First-principles data

compound & system & functional & remark & result \\
\hline
OH-terminated m-HfO₂(-111) (terminal OH: 2.3 nm⁻², bridging OH: 2.3 nm⁻²) & C atom (in C7H9Ru; bonded to H, 2 C and Ru; one of 4 alike) of the adsorbed product of the step O-H* + Ru(EtCp)2 → O-Ru(EtCp)* + EtCpH, coverage 0.76 per nm² & HSE06 ΔSCF on r2SCAN+rVV10 geometries & not checked against measurements; the product may have lower forms & core-level C 1s binding-energy shift (relative to C bonded to H, 2 C and Ru in gaseous Ru(EtCp)2, the lower in binding energy of 2 such) 0.04 eV \\
amorphous SiO2 with 4.1 OH per nm² & C atom (in a molecule with no bond to the surface; bonded to O and 2 C; one of 2 alike) of intact adsorbed acetylacetone (enol), coverage 0.69 per nm² & r2SCAN ΔSCF on r2SCAN+rVV10 geometries & not checked against measurements; one small patch, and a learned potential made the glass; the surface is metastable, as it has a lower form & core-level C 1s binding-energy shift (relative to C bonded to O and 2 C in gaseous Hacac, C-O 1.25 Å, C-C 1.43 to 1.50 Å) 0.08 eV; initial-state part of the C 1s shift (relative to C bonded to O and 2 C in gaseous Hacac, C-O 1.25 Å, C-C 1.43 to 1.50 Å) 0.82 eV; final-state (screening) part of the C 1s shift (relative to C bonded to O and 2 C in gaseous Hacac, C-O 1.25 Å, C-C 1.43 to 1.50 Å) -0.74 eV \\
hydroxylated α-Al2O3(0001), with 15.3 bridging OH per nm² & C atom (bonded to H, 2 C and La; one of 15 alike) of intact adsorbed LaCp3, coverage 0.73 per nm² & HSE06 ΔSCF on r2SCAN+rVV10 geometries & not checked against measurements; less sure, as electrons probably drifted into a level that the hole pulls down & core-level C 1s binding-energy shift (relative to C bonded to H, 2 C and La in gaseous LaCp3) -1.44 eV \\
hydroxylated (-111) face of monoclinic-phase ZrO₂ bearing 4.5 bridging OH groups per square nanometer & C atom (bonded to 3 H and N; C-N 1.45 Å) of intact adsorbed Zr(NEtMe)4, coverage 0.75 per nm² & HSE06 ΔSCF on r2SCAN+rVV10 geometries & not checked against measurements; a bond of the surface opens & core-level C 1s binding-energy shift (relative to C bonded to 3 H and N in gaseous Zr(NEtMe)4, a mean over 4 such atoms) -0.36 eV \\